Calculated properties

## GdMnSi (P4/nmm)
DFT (PBEsol) results
density of states within about 0.2 eV of the Fermi level: 0.658 states/eV per atom
spin polarisation near the Fermi level: -3.11 %
largest spin moment on one atom: 6.908 μB

## ZnAg₂SiSSe₃ (Cm)
GAM results
remark: without LO-TO splitting
highest zone-center phonon frequency: 455 cm⁻¹

## TiSnVS6 (P-31c)
rev-vdW-DF2 results
remark: doubtful
formation energy: -0.91 eV per atom

## AgAsF₄ (Pmn2₁)
AM05 results
theoretical band gap: 2.14 eV